Within DFT-r2SCAN, trigonal lithium magnesium aluminum hydride LiMgAlH$_{6}$ in P321, trigonal is found to have a magnetic moment of 0.00 μ_B/atom.
Within r2SCAN, of the electrons alone, LiCaBr3 in Imm2 is found to have a RI of 1.735 and a birefringence of 0.028.
Within vdW-DF-cx, orthorhombic InOBr in Pmmn, orthorhombic is found to have a mass per unit volume of 5.38 g/cc and an energy relative to competing phases of 0 meV per atom.
Within r2SCAN+rVV10, hexagonal cesium sodium tin arsenide Cs$_{3}$Na$_{2}$SnAs$_{3}$ in P-62m, hexagonal is found to have an average volume per atom of 36.6 Å³/atom.